## La2Mo2C3 (C2/m)
r2SCAN results
nearest neighbours (Mo–C): 2.05 Å
nearest neighbours (La–C): 2.59 Å

## rhombohedral Rb4Y3NpS8 (R-3m)
r²SCAN+rVV10 results
nearest neighbours (Y–S): 2.76 Å
nearest neighbours (Np–S): 2.82 Å
nearest neighbours (Rb–S): 3.28 Å

## monoclinic LiNbO3 (P21/c)
r2SCAN results
nearest neighbours (Nb–O): 1.81 Å
nearest neighbours (Li–O): 1.90 Å

## Ag2Hg2I3 (C2/m)
r²SCAN+rVV10 results
nearest neighbours (Ag–I): 2.81 Å
nearest neighbours (Hg–Hg): 2.82 Å

## In3AlF6 (Fmmm)
r2SCAN results
nearest neighbours (Al–F): 1.81 Å
nearest neighbours (In–F): 2.62 Å

## Sc4Ir7Ga6 (Im-3m)
r2SCAN results
nearest neighbours (Ir–Ga): 2.51 Å
nearest neighbours (Sc–Ir): 2.88 Å

## Ba2CaPt4Bi3 (P-4m2)
r²SCAN+rVV10 results
nearest neighbours (Pt–Bi): 2.73 Å
nearest neighbours (Ca–Pt): 2.85 Å
nearest neighbours (Ba–Pt): 3.54 Å

## Hf2TiRh3 (P-3m1)
r2SCAN results
nearest neighbours (Hf–Rh): 2.72 Å
nearest neighbours (Ti–Rh): 2.77 Å

## tetragonal LaGa4 (I4/mmm)
r2SCAN results
nearest neighbours (Ga–Ga): 2.47 Å
nearest neighbours (La–Ga): 3.37 Å

## cubic La5Fe3Ga2 (I213)
r2SCAN results
nearest neighbours (Fe–Ga): 2.57 Å
nearest neighbours (La–Fe): 2.76 Å

## monoclinic Na2CeUCl8 (P2/m)
r²SCAN+U results
nearest neighbours (Ce–Cl): 2.71 Å
nearest neighbours (U–Cl): 2.72 Å
nearest neighbours (Na–Cl): 2.79 Å

## monoclinic Ba3Ge4P6 (P21/m)
r²SCAN+rVV10 results
nearest neighbours (Ge–P): 2.31 Å
nearest neighbours (Ba–P): 3.15 Å